Calculated properties

Q: What does PET-MAD-S 1.6 (machine-learned potential) give for a neutral Sb-on-Ge antisite in a sheet of Ge2Sb2Se5 (36-atom cell, from the pure elements)?
A: The formation energy is 0.13 eV.

Q: What does PET-OMat-S (machine-learned potential) give for the neutral H interstitial in benitoite-type BaTiSi3O9 (28-atom cell, chemical potentials of the pure elements)?
A: The formation energy is 0.95 eV.